Simulation summary

1. orthorhombic Sr₄CoFeN₄ in Pnma: DFT-r2SCAN calculated E_g 0.8 eV
2. monoclinic Zr₂FeN in P2₁/m: DFT-r2SCAN (remark: the magnetic order is undecided) largest atomic magnetic moment 2.65 μ_B, magnetisation μ_0M 0.36 T, magnitude of the spin polarization at the Fermi level 26 %